DFT results

| Compound | Symmetry | Theory | Remark | Result |
|---|---|---|---|---|
| Ir$_3$Pt | P4/mmm | PBEsol | - | phonon-limited resistivity at 300 K 7 μΩ cm |
| MgZnSi | P-62m | PET-OMAD-S (machine-learned potential) | without LO-TO splitting | highest zone-center phonon frequency 266 cm-1 |